DFT results

Formula, Space group, System, Theory, Remark, Result, expt.
Co8Ir, I4/mmm, (211) surface, r²SCAN, -, work function φ 4.68 eV, -
K₂SrSe₂O₈, "R3̄m, No. 166", -, r2SCAN+rVV10, -, volumetric mass density 3.91 g/cm3; energy above the lowest-energy combination of other phases -20 meV/atom; cohesive energy (E_coh) 4.22 eV/atom, -
In8RuSi7O28, Cm, -, B3LYP, -, net magnetic moment μ 0.00 Bohr magnetons per atom, -
α-AlF₃, "R3̄c, No. 167", -, HSE, -, calculated electronic band gap 10.71 eV, band gap 11.0 eV (approximate value)
Ca3SbBr3, Pm-3m, -, r2SCAN+rVV10, -, volumetric mass density 3.58 g/cm3; energy above the lowest-energy combination of other phases -6 meV/atom; cohesive energy (E_coh) 3.91 eV/atom, -
AlGe, P-1, interstitial H, r²SCAN, -, E_bind (single H interstitial) -0.91 eV; volume occupied by a single inserted H atom -1.2 Å3; net cell magnetic moment change ΔM for one added H atom 0.00 Bohr magnetons, -
Re2Fe3Al4, C2/m, (20-1) surface, r²SCAN, -, work function φ 4.41 eV, -
Zn₄MgTe₅(101̄0) surface, "P3m1, No. 156", -, band alignment in G0W0 (on r2SCAN's bands), -, ionisation potential of the most stable crystal face from one-shot GW 6.34 eV; depth of the G0W0 quasiparticle conduction band edge below the vacuum level 3.70 eV, -
GeSiS4, I-4, Sn on Ge's site, "the study of a defect (r2SCAN, against HSE06's band edges, with one trapped carrier's self-interaction removed)", -, defect formation energy at mid-gap under the most favorable growth conditions 0.22 eV, -
VNdO₃, "P2₁/m, No. 11", -, r2SCAN+U, 4f moments left out, site magnetic moment (max.) 1.49 Bohr magnetons; magnetization 0.00 T; energetic preference for ferromagnetism over the lowest-lying alternative ordering -17 meV per magnetic atom, -
WCu₃O₆, "Pa3̄, No. 205", -, r²SCAN, -, site magnetic moment (max.) 0.61 Bohr magnetons; magnetization 0.00 T; energetic preference for ferromagnetism over the lowest-lying alternative ordering -23 meV per magnetic atom, -
perovskite ZnKF₃, "Pm3̄m, No. 221", -, r²SCAN, -, net magnetic moment μ 0.00 Bohr magnetons per atom, -
TiRbSe₂, "R3̄m, No. 166", -, r2SCAN+rVV10, -, formation enthalpy -1.40 eV/atom, -
NaCl-type CdS, -, beryllium interstitial, r²SCAN, -, volume occupied by a single inserted Be atom 16.1 Å3; net cell magnetic moment change ΔM for one added Be atom 0.00 Bohr magnetons, -
BaRu2Sb2, I4/mmm, (001) surface, r2SCAN+rVV10, -, surface energy per unit area 0.78 J m⁻², -
GdC2, I4/mmm, -, r²SCAN, -, elongation of the crystal's equilibrium form 1.43; Wulff shape flatness 1; largest {hkl} Wulff area fraction 74 %; ⟨γ⟩_Wulff 0.84 J m⁻²; energy of formation of a 5 nm nanocrystal -0.194 eV/atom; sphericity (Wulff construction) 0.80, -
V₃CaO₈, "P2₁/m, No. 11", -, r2SCANh, -, V/N 12.5 A^3/atom, -
ZrCo₂Si, "Fm3̄m, No. 225", -, r²SCAN, -, formation enthalpy -0.54 eV/atom, -
BiGeTe3, P-31m, -, a fit to the RPA's screening (on r2SCAN's bands), -, screening parameter μ 1.13 Å⁻¹, -
Mg2CdS3, Cc, -, G0W0 with spin-orbit coupling, -, calculated electronic band gap 4.30 eV, -
BiAl₂P, "I4̄2d, No. 122", cadmium interstitial, "r2SCAN+rVV10, against HSE06's band edges", -, donor level below the CBM 0.45 eV; depth of the deepest CTL from the closest band edge 0.69 eV, -
MgPtCd, P63/mmc, -, r²SCAN, -, formation enthalpy -0.55 eV/atom, -
RhNb9S20, P-1, -, r2SCAN+rVV10, -, formation enthalpy -1.12 eV/atom, -
InLaSrO₄, "Pca2₁, No. 29", -, r²SCAN, -, net magnetic moment μ 0.00 Bohr magnetons per atom, -